Ba3Sn5 (Cmcm, #63), biaxially strained by +3% in the (001) plane
functional: DFT-PBEsol
computed band gap: 0.0 eV